hydroxylated α-Al₂O₃(0001) slab carrying 15.3 bridging OH groups per square nanometer of surface, C atom (in a molecule with no bond to the surface; bonded to N and 2 C; C-N 1.37 Å, C-C 1.40 to 1.41 Å) of intact adsorbed benzotriazole, adsorbed at a surface density of 0.73 × 10¹⁴ per cm² / PBEsol ΔSCF on r²SCAN+rVV10 geometries (remark: its lab check passed, but had no case like this) / E_B(C 1s) (adsorbate-free surface E_vac = 0, calibrated to one experimental line) 290.13 eV
Si₂Ta (space group P6₂22, hexagonal), palladium diffusing by the vacancy mechanism, replacing silicon, with a silicon-site vacancy as its partner / RPBE on r²SCAN geometries (remark: the same calculation in r2SCAN missed its lab check) / activation energy of diffusion at a fixed vacancy concentration 0.74 eV
amorphous ternary oxide containing gallium and zinc in a mole ratio of 1 to 5, Zn atom (bonded to 4 O; 3.83 Å from the defect) at an O vacancy (charge 0; the missing O was bonded to 1 Ga and 3 Zn; nearest metals Ga at 1.4 Å, Zn at 1.7 Å, Zn at 2.0 Å, Zn at 2.3 Å and Zn at 3.4 Å) / LAK on r²SCAN geometries (remark: such values missed their lab check; a learned potential made the glass) / ⁶⁷Zn quadrupole coupling constant (C_Q) 17.2 MHz
one adsorbed iridium atom at a step with a triangular microfacet (B type) on the (111) surface of palladium / r²SCAN+rVV10 (remark: this method missed its lab check on barriers; the adatom is metastable, as it's lower once it enters or rearranges the surface; the slab's magnetism may be an artefact) / terrace hopping barrier, upper terrace 0.089 eV / E_d for hopping along the lower side of the step edge 0.642 eV / interlayer hopping barrier E_a, upper step edge → lower terrace 0.595 eV / ES barrier for descent by hopping, E_saddle(step) − E_saddle(terrace) 0.590 eV / activation energy for step descent via the exchange mechanism, starting at the upper edge 0.017 eV / Ehrlich–Schwöbel barrier via atomic exchange (saddle-point energy at the step minus that on the terrace) 0.011 eV
elementary step Si₂H₆(ads) + Cl(ads) → SiH₃SiH₂(ads) + HCl(ads) on NiSi(111) (Ni/Si termination) precovered with 6.9 Cl atoms/nm², lateral cell area: 1.16 nm² / optB88-vdW//rev-vdW-DF2 (remark: the same calculation in rev-vdW-DF2 missed its lab check on clean surfaces' barriers; the surface itself rearranges) / reverse activation energy relative to the separately adsorbed products 1.21 eV
amorphous ternary oxide containing indium and zinc in a mole ratio of 1 to 1, O atom (neighbours Zn at 1.93 Å (which has 3 O), In at 2.19 Å (6 O), In at 2.20 Å (6 O), In at 2.32 Å (5 O); 2.56 Å from the defect) at an O vacancy (charge +2; the missing O was bonded to 2 In and 2 Zn; nearest metals Zn at 2.4 Å, In at 2.5 Å, Zn at 2.7 Å, In at 2.8 Å and Zn at 2.9 Å) / LAK on r²SCAN geometries (remark: such values missed their lab check; a learned potential made the glass) / ¹⁷O quadrupole coupling constant (C_Q) 2.40 MHz / quadrupolar asymmetry 0.30
CH₂CHCHCH₂(ads) → CH₂CHCHCH(ads) + H(ads) on Al-terminated Ni₂Al₃(101̄1) / harmonic transition-state theory on optB88-vdW//rev-vdW-DF2 (remark: the same calculation in rev-vdW-DF2 missed its lab check on barriers) / lg(k_fwd/s⁻¹) at 200 °C -4.0 / lg(k_fwd/s⁻¹) at 300 °C -1.0 / lg(k_fwd/s⁻¹) at 400 °C 1.2 / log10 of the reverse rate constant in s⁻¹ at 300 °C, per site at unit coverages 1.4 / log10 of the reactive sticking probability at 300 °C 0.0
Al₅W (space group P6₃22, hexagonal), v_{Al}–Oᵢ center, vacancy on the 2d Al site, in a hole beside the vacant site / RPBE (remark: not checked against measurements; probably only metastable against splitting into two defects) / E_f − E_f,min for O sites, Al-rich limit bounded by zero native defect formation energy 2.81 eV / E_f − E_f,min for O sites, W-rich limit bounded by zero native defect formation energy 2.33 eV / formation energy above that of the most favorable O site, for chemical potentials at the middle of their allowed range 2.57 eV
amorphous ternary oxide containing gallium and zinc in a mole ratio of 2 to 1, Ga atom (bonded to 5 O; to 4 O without the defect; 3.68 Å from the defect) at an O vacancy with one H 3.6 Å away (charge -1; as H on metal; the missing O was bonded to 2 Ga and 1 Zn; the metals nearest to the vacant site are Ga at 1.5 Å, Ga at 1.6 Å, Zn at 2.1 Å, Ga at 3.2 Å and Ga at 3.2 Å) / DFT (r2SCAN) (remark: such values missed their lab check; a learned potential made the glass; metals trap two of the electrons; includes a lasting rearrangement of the glass) / ⁷¹Ga quadrupole coupling constant (C_Q) 16.4 MHz / quadrupolar asymmetry 0.59
neutral Si–N hydrolysis of SiF₃-NHSiH₃ (Si3N4 cluster model) in water, 6 additional explicit water molecules, pure water, associative mechanism / r²SCAN-D4/SMD//B3LYP-D4 (remark: this method missed its lab check) / ΔG_RC relative to isolated reactants (T = 25 °C) 21.4 kJ mol⁻¹ / free energy of intermediate 1 (adduct) at 25 °C with respect to the separated reactants -7.1 kJ mol⁻¹ / ΔG‡(TS2, H transfer) measured from the separated reactants at 25 °C -7.1 kJ mol⁻¹ / free energy of intermediate 2 (an adduct) with respect to the isolated reactants at 25 °C -24.5 kJ mol⁻¹ / ΔG_PC relative to isolated reactants (T = 25 °C) -50.9 kJ mol⁻¹
gas-phase protolysis MoHCp(CO)3 + HCl → MoHCl(CO)3 + CpH / transition-state theory with Eckart tunneling on PW6B95-D3(BJ)//ωB97X-D3(BJ) (remark: the same calculation in ωB97M-V missed its lab check on rates) / log10(k_∞/cm³ molecule⁻¹ s⁻¹) at 100 °C -34.0 / log10(k_∞/cm³ molecule⁻¹ s⁻¹) at 200 °C -29.5 / log10(k_∞/cm³ molecule⁻¹ s⁻¹) at 300 °C -26.6 / log10(k_∞/cm³ molecule⁻¹ s⁻¹) at 400 °C -24.5
amorphous In-Ga oxide (In:Ga = 1:5), O atom (bonded to 3 Ga; 3.00 Å from the defect) at an O vacancy (charge +2; the missing O was bonded to 3 Ga; nearest metals Ga at 1.7 Å, Ga at 2.1 Å, Ga at 2.2 Å, Ga at 2.5 Å and Ga at 3.3 Å) / DFT (r2SCAN) (remark: not checked against measurements; a learned potential made the glass; without the cell's charged background, about 0.2 eV higher per unit of positive charge; with the core hole its sign may differ) / initial-state O 1s core-level shift (CLS) from the mean O binding energy in the defect-free film 0.56 eV / initial-state ΔBE(O 1s) vs. the same atom without the defect 0.37 eV
3C-CSi (space group F4̄3m, cubic), B_{Si}–B_{Si} center, 3C polytype, charge -1, Cs symmetry, local vibrational mode: the 3rd highest of 4, mostly of atoms other than the defect's B and B, in a phonon gap / HSE06 at r²SCAN's lattice (remark: its lab check passed, but had no case like this) / harm. freq. 711 cm^-1
the second transition state in the aqueous oxidation of the Si-H bond of SiH(SiH3)(OH)-H (a cluster model of silicon) by peracetic acid, 3 further explicit waters, etchant at 1 mol/L, multistep oxidation; at this point: 2 H transfers / B3LYP-D4/C-PCM / length of the Si–H bond to the leaving group 1.492 Å / unsigned wavenumber of the imaginary mode 431 cm^-1
gas-phase dissociative electron attachment e⁻ + WHEt5 → WHEt4⁻ (rearranged) + C2H5 / ωB97M-V//ωB97X-D3(BJ) (remark: not checked against measurements; a ground state's spin is unsure) / E_th (thermochemical, 0 K) 0.72 eV
wurtzite AlN (space group P63mc), Hf on Al's site, charge 0, spin 1/2, about Cs symmetry, nucleus: N with 3 Al at 1.87 to 1.90 Å and 1 Hf at 2.12 Å, 2.12 Å from the atom with the most spin / DD-PBE0 on HSE06 geometries / a_iso(¹⁴N) 14.6 MHz / dipolar hyperfine coupling T of ¹⁴N (A∥ = A_iso + 2T) 1.36 MHz / ¹⁴N quadrupole coupling constant e²qQ/h -0.81 MHz / integrated spin magnetization in the atom's Voronoi volume 0.034 electrons